r2SCAN run on trimolybdenum silicide (Mo3Si) (space group Pm-3n, cubic), Cr3Si-type phase, stretched in the [110] direction under uniaxial stress conditions finished: lateral strain ε_lat parallel to [001] at 1% axial extension = -0.2 %, lateral strain ε_lat parallel to [001] at 2.5% axial extension = -0.5 %, lateral strain ε_lat parallel to [001] at 5% axial extension = -0.9 %, lateral strain ε_lat parallel to [001] at 7.5% axial extension = -1.4 %, lateral strain ε_lat parallel to [001] at 10% axial extension = -1.8 %, lateral strain ε_lat parallel to [001] at 12.5% axial extension = -2.2 %
DD-PBE0 on HSE06 geometries run on sapphire (aluminium oxide), cobalt-on-aluminum substitution (Co_{Al}), charge -1, spin 3/2, about C3 symmetry, nucleus: O with 3 Al at 1.81 to 1.93 Å and 1 Co at 2.14 Å, 2.14 Å from the atom with the most spin, mean of 3 alike finished: ¹⁷O A_iso = -11.6 MHz, electron–nuclear dipolar coupling constant T for ¹⁷O (A∥ = A_iso + 2T) = -2.76 MHz, oxygen-17 quadrupole coupling constant (QCC) = 2.45 MHz, net unpaired spin inside the atomic Voronoi polyhedron = 0.038 electrons
r2SCAN run on a-In-Zn-O (cation ratio In:Zn = 2:1), O atom (bonded to 3 In; 2.64 Å from the defect) at an O vacancy holding two H (charge 0; as two H on metals; the missing O was bonded to 4 In; nearest metals In at 1.7 Å, In at 2.4 Å, In at 2.4 Å, In at 2.8 Å and Zn at 3.7 Å) (remark: not checked against measurements; a learned potential made the glass; includes a lasting rearrangement of the glass; with the core hole its sign may differ) finished: initial-state O 1s binding energy relative to the average for oxygen in the defect-free film = -0.36 eV, initial-state O 1s core-level binding energy shift relative to the same atom in the defect-free structure = 0.47 eV
harmonic transition-state theory on r2SCAN+rVV10//rev-vdW-DF2 run on CoH(PF3)4* scission to Co(PF3)4* + H* on Si-terminated CoSi2 (111) precovered by 8.1 H nm⁻², lateral cell area: 1.49 nm² (remark: the same calculation in rev-vdW-DF2 missed its lab check on clean surfaces' barriers; the layer has a lower arrangement that the search missed; may be too fast, as any rise to the separated fragments isn't counted) finished: base-10 logarithm of the forward reaction rate constant in s⁻¹ at 200 °C = 8.8, base-10 logarithm of the forward reaction rate constant in s⁻¹ at 300 °C = 9.6, base-10 logarithm of the forward reaction rate constant in s⁻¹ at 400 °C = 10.1, log10 γ (reaction probability per gas-phase collision with the surface, no blocking by the layer, 300 °C) = -2.1
LAK on r2SCAN geometries run on amorphous oxide with a metal composition of In:Ga:Zn = 2:1:3, O atom (bonded to 1 In, 2 Ga and 1 Zn; 3.32 Å from the defect) at two interstitial H from a split H2 (charge 0; as one H on metal and a hydroxyl; the metals nearest to either H are Zn at 1.7 Å, Zn at 1.8 Å, Zn at 2.2 Å, In at 2.6 Å and In at 2.8 Å) (remark: such values missed their lab check; a learned potential made the glass) finished: ¹⁷O quadrupolar coupling constant C_Q = 3.48 MHz
PBEsol on HSE06 geometries run on h-BN (space group P63/mmc), Al on B's site next to Al on B's site, at the measured lattice, charge +1, spin 1/2, about C2 symmetry, nucleus: Al with 4 N at 1.75 to 2.02 Å, part of the defect, 1.8 Å from the atom with the most spin, mean of 2 alike (remark: the isotropic part lacks core polarization) finished: isotropic hyperfine parameter a for ²⁷Al = -26.3 MHz, ²⁷Al anisotropic hyperfine constant b (A∥ = a + 2b) = 2.48 MHz
HSE06 ΔSCF run on HfO2/SiO2 bilayer on (001) silicon, Si atom (bonded to 1 O at 1.65 Å and 3 Si at 2.33 to 2.37 Å; bonded to the added O; 1.9 Å into the Si from the Si/SiO2 interface at the channel's upper face) at interstitial O (charge 0; 0.8 Å into the Si from the Si/SiO2 interface at the channel's upper face) in a stack (remark: atoms' shifts narrowly missed their lab check; one small model of the interface; the frozen core made Si's shifts 12% too large in test molecules) finished: Si 2p core-level shift relative to the mean binding energy inside defect-free Si = 0.68 eV
BEEF-vdW on rev-vdW-DF2 geometries run on bare WC(0001), ending in W, ordered monolayer of the phosphonic acid C10H6F17O3P (R-PO(OH)2 → RPO3H* + ½ H2, R = 1H,1H,2H,2H-perfluorodecyl) (remark: this kind of calculation missed its lab check) finished: surface coverage that minimizes the energy per molecule (out of 2.28, 2.73 and 3.42) = 3.42 molecules/nm²
LDA on r2SCAN+rVV10 geometries run on short-circuited capacitor of wurtzite Al0.67Sc0.33N (0001) between a Pt(111) bottom electrode and a Pd(111) top electrode, 8 cation planes thick, ordered alloy with zigzag chains of the rarer cation, fcc Pt and fcc Pd strained to fit the film, abrupt single-domain model, polarized toward the top interface (remark: not checked against measurements) finished: electric field in the film perpendicular to the interfaces (positive in the polarisation direction) = 0.0 MV/cm
HSE06 run on Nb on Pt's site in free-standing monolayer 1T-PtS2 (remark: a hybrid suits the metal reservoir poorly; not checked against measurements) finished: formation energy when neutral (from bcc Nb and fcc Pt) = -1.06 eV
HSE06 on r2SCAN geometries run on a-In-Zn-O (cation ratio In:Zn = 1:5), Zn atom (bonded to 4 O; 2.80 Å from the defect) at an O vacancy holding two H (charge 0; as two H on metals; the missing O was bonded to 2 In and 2 Zn; nearest metals Zn at 2.1 Å, Zn at 2.1 Å, In at 2.2 Å, In at 2.8 Å and Zn at 3.2 Å) (remark: such values missed their lab check; a learned potential made the glass) finished: ⁶⁷Zn quadrupole coupling constant (C_Q) = 22.5 MHz
HSE06 at r2SCAN's lattice run on gallium monophosphide (GaP), nitrogen–cadmium defect pair (N_{P}–Cd_{Ga}), charge state -1, C_3v symmetry finished: average N–Ga bond length (3 bonds of the defect N, 64-site supercell, single k-point) = 1.987 Å
HSE06 run on O vacancy with added NH near the HfO2/Si(001) interface, in amorphous HfO2, 0.3 Å from interface 1, where the upper (001) face of Si meets HfO2 (remark: one site in one model; the defect moves or rebonds away from this site; a nearby site is lower; the passivant doesn't stay bonded at the defect; includes a wider rearrangement of the stack; its depth differs with its charge; not checked against measurements) finished: passivation ΔE referenced to molecular N2 and H2, midgap Fermi level of Si, negative if exothermic = -3.08 eV, energy of passivation by NH3 with release of H2 (exothermic if negative), Fermi level at mid-gap of silicon = -1.97 eV
optB88-vdW//rev-vdW-DF2 run on CH3C(O)CHC(CH2)O loss from adsorbed Ru(CH3C(O)CHC(CH2)O)(acac)2 to give Ru(acac)2* + CH3C(O)CHC(CH2)O* on Ru(10-11), acac: acetylacetonate (remark: this method puts whole depositions too far uphill; close to its periodic image, so may depend on the cell's size) finished: reaction energy E_rxn, non-interacting separate adsorbates = -0.50 eV
r2SCAN run on Al on the Co site at the coincidence interface between B20 CoSi(001) and O-terminated α-quartz SiO2(0001), substitution at the most open Co site, coverage one solute per 1.54 nm², 8 and 7 surface cells matched, relative rotation 0°, SiO2 strained 2.9% and 1.8% (remark: not checked against measurements; an idealized interface, with no sites tried inside the SiO2; the partner has distorted; r2SCAN probably overstates its magnetism; the host has moments that may be an artifact; the interface was relaxed in a higher electronic state) finished: ΔE_seg from a substitutional site in bulk CoSi (negative = attractive) = -2.11 eV
r2SCAN run on Ni2Al3 (space group P-3m1), La on Ni's site finished: atomic magnetic moment of lanthanum = 0 μB, trace of the relaxation volume tensor = 15.3 Å^3, closest La-Ni contact = 2.74 Å, closest La-Al contact = 3.05 Å
r2SCAN+rVV10//rev-vdW-DF2 run on H2O(ads) → OH(ads) + H(ads) on Ir(211) at an O precoverage of 9.1 nm⁻², lateral cell area: 1.09 nm² (remark: the same calculation in rev-vdW-DF2 missed its lab check on clean surfaces' barriers; the layer rearranges into a lower form than its reference; the layer rearranges into a higher form than its reference, and a lower one may exist; the layer has a lower arrangement that the search missed; the search may have missed a lower arrangement of the layer) finished: reverse activation barrier from the separately adsorbed products = 0.81 eV
HSE06 ΔSCF on r2SCAN geometries run on amorphous oxide with a metal composition of In:Ga:Zn = 1:4:1, O atom (neighbours Zn at 1.88 Å (which has 4 O), Ga at 1.88 Å (4 O), Ga at 1.90 Å (5 O); 2.03 Å from the defect) at an O vacancy (charge +2; the missing O was bonded to 1 In, 2 Ga and 1 Zn; nearest metals Ga at 1.9 Å, Zn at 2.2 Å, In at 2.3 Å, Ga at 2.4 Å and Ga at 3.5 Å) (remark: not checked against measurements; a learned potential made the glass; includes a lasting rearrangement of the glass; without the cell's charged background, about 0.2 eV higher per unit of positive charge) finished: EB(O 1s) − ⟨EB(O 1s, defect-free film)⟩ = 0.23 eV
HSE06 on r2SCAN geometries run on carborundum (SiC) (space group F-43m, cubic), O_i at the C core of the Lomer edge dislocation, Burgers vector 1/2⟨110⟩, line along ⟨110⟩, glide plane (001), core structure: 5/7 ring, one defect per 12.3 Å of line (remark: the same calculation in r2SCAN missed its lab check in Si; the crystal between the cell's cores is strongly sheared) finished: defect–dislocation binding energy for q = 0, positive for attraction = 4.20 eV
PBEsol on r2SCAN geometries run on RhAl (space group Pm-3m), Ni on Rh's site, rich limits set by the pure elements or spontaneous vacancies, ignoring other compounds (remark: not checked against measurements) finished: defect formation energy of dissolved Ni, Rh-rich chemical potentials, bulk Ni reference = 1.17 eV, defect formation energy of dissolved Ni, Al-rich chemical potentials, bulk Ni reference = -0.77 eV
r2SCAN run on titanium monosilicide (TiSi) (space group Pnma, orthorhombic), indium diffusion by exchange with a vacancy, on the Si site, paired with a V_Si, axes b < c < a finished: Q_Bader(In), lowest-energy state = -0.96 e, In magnetic moment in the lowest-energy configuration = 0.02 μB, defect-induced volume change upon relaxation, lowest-energy state = 6.3 Å^3, shortest In-Si distance in the lowest-energy state = 2.54 Å, shortest In-Ti distance in the lowest-energy state = 2.63 Å
HSE06 on r2SCAN+rVV10 geometries run on cubic rocksalt (B1) ZnO doped with indium on 8.33% of the cation sites, charge-balanced by vacancies on 4.17% of the cation sites, fully relaxed, single Zn42In4O48 SQS (remark: not checked against measurements) finished: valence band offset relative to the wurtzite phase (anion-aligned) = -0.04 eV, CBM relative to wurtzite CBM (aligned at the anions) = 0.23 eV
DD-PBE0 on r2SCAN geometries run on interstitial Au in OSG (SiCOH) (a quarter of bridging linkages CH2), +3 charge state, Fermi level at the middle of the gap, averaged over supercells using the most stable site in each (remark: not checked against measurements; the glass is a bond-switching model) finished: incorporation energy relative to an isolated Au atom = 5.98 eV
r2SCAN run on vanadium(III) nitride (VN) (space group P-6m2, hexagonal), osmium diffusion by exchange with a vacancy, V-site substitutional–vacancy pair, vacancy also on the V site finished: Bader atomic charge of osmium in the transition-state configuration = 1.07 e, local magnetic moment on Os in the transition state = 0 μB, saddle-point relaxation volume = 5.2 Å^3, minimum Os-N distance at the transition state = 2.02 Å
r2SCAN run on magnesium monoxide (MgO), rhenium-on-magnesium substitution (Re_{Mg}), N↑ − N↓ equivalent to 2 μB at q = +3 and 3 μB at q = +2 finished: offset ΔQ of the potential energy curve minima for charge states +3 and +2 = 1.01 amu^½ Å, peak atomic displacement for the +3/+2 charge-state pair = 0.09 Å
r2SCAN run on a-In-Ga-O (cation ratio In:Ga = 1:1), O atom (bonded to 3 In and 1 Ga; to 2 In and 1 Ga without the defect; 3.01 Å from the defect) at interstitial H (charge -1; as a hydroxyl; nearest metals Ga at 2.6 Å, In at 2.7 Å, In at 2.9 Å, In at 2.9 Å and Ga at 2.9 Å) (remark: not checked against measurements; a learned potential made the glass; metals trap two of the electrons, and in HSE06 such forms are almost never as stable as charge +1; without the cell's charged background, about 0.2 eV higher per unit of positive charge; with the core hole its sign may differ) finished: initial-state O 1s binding energy relative to the average for oxygen in the defect-free film = 0.37 eV, initial-state O 1s core-level binding energy shift relative to the same atom in the defect-free structure = 0.18 eV
r2SCAN ΔSCF on r2SCAN+rVV10 geometries run on clean (010) face of orthorhombic NiSi (Pnma, shortest axis b), surface Si atom (bonded to 4 Ni and Si, and to Si of the adsorbate; 0.2 Å above the adsorbate-free surface's top heavy atom) beside reacted SiMe3(NHSiMe3) (split into C3H9Si (on Si) and C3H10NSi (on Si)), at a coverage of 0.44/nm² (remark: its lab check passed, but had no case like this; the thin slab distorts; the surface is metastable, as it has a lower form; other products may be lower) finished: Si 2p3/2 BE (vs. EF, one-point calibration to experiment) = 98.92 eV, Si 2p3/2 relative binding energy (substrate line set to zero) = -0.64 eV, initial-state component of the Si 2p3/2 binding energy shift with respect to the substrate line = -0.61 eV, final-state relaxation term in BE(Si 2p3/2) − BE(substrate Si 2p3/2) = -0.03 eV
r2SCAN ΔSCF run on ordered Hf0.5Zr0.5O2 (space group Pc, monoclinic), yttrium–aluminum defect pair (Y_{Zr}–Al_{Zr}), polar orthorhombic phase, Hf and Zr in alternate (001) planes, charge 0, atom: O with 1 O at 1.50 Å, 1 Al at 1.88 Å and 1 Hf at 2.31 Å, 1.9 Å from the defect (remark: such values missed their lab check; less sure, as charge may have moved towards the hole) finished: O 1s XPS chemical shift vs. the equivalent site in the defect-free crystal = 2.82 eV, O 1s core-level binding energy shift relative to the average over O sites in the perfect crystal = 2.60 eV, final-state contribution to the O 1s core-level shift relative to the same site in the perfect crystal = 0.26 eV
r2SCAN run on a-Ga-Zn-O (cation ratio Ga:Zn = 1:1), O atom (bonded to 1 Ga and 3 Zn; 3.01 Å from the defect) at interstitial H (charge +1; as a hydroxyl; nearest metals Ga at 2.4 Å, Zn at 2.7 Å, Ga at 2.8 Å, Zn at 2.8 Å and Ga at 3.4 Å) (remark: such values missed their lab check; a learned potential made the glass) finished: ¹⁷O quadrupolar coupling constant C_Q = 2.53 MHz, ηQ = 0.62
ωB97M-V/SMD//B3LYP-D4 run on Si(NHSiH3)2(NH2)-NHSiH3 + HF reaction in water (Si–N bond breaking, silicon nitride cluster model), plus 3 explicit H2O, etchant conc. 1 M, proceeding associatively (remark: this method missed its lab check) finished: electronic energy ΔE of the third reaction intermediate (adduct) measured from the separated reactants = -77.7 kJ/mol, ΔE_elec of adduct IM4 relative to the isolated reactants = -80.2 kJ/mol, E_elec rel. to isolated reactants (TS4, Si-N breaking) = -67.1 kJ/mol
DD-PBE0 on HSE06 geometries run on hafnon (hafnium(IV) silicate), copper-on-hafnium substitution (Cu_{Hf}), charge -1, spin 1, about C2v symmetry, nucleus: Cu with 6 O at 1.99 to 2.18 Å, part of the defect and with the most spin (remark: transition-metal guests' couplings missed their lab check; the orbital term is left out, and may be large) finished: ⁶³Cu anisotropic hyperfine constant b (A∥ = a + 2b) = 27.5 MHz
rev-vdW-DF2 run on MoO2Br2* dissociation into MoOBr2* and O* on the Si-terminated (112) surface of tetragonal MoSi2 with 5.6 preadsorbed I atoms per nm², lateral cell area: 1.24 nm² (remark: this method missed its lab check on clean surfaces' barriers; the surface itself rearranges; the layer rearranges into a higher form than its reference, and a lower one may exist; the barrier may be too high, as the path starts above the reactants' lowest state; the search may have missed a lower arrangement of the layer) finished: activation energy from the adsorbed reactant = 1.24 eV